Calculated properties

C3Ge2Si3 (space group Cmm2); SCAN; energy relative to the composition-weighted average of Si5C3 and Ge5C3 in their P-43m forms: 30.84 meV atom⁻¹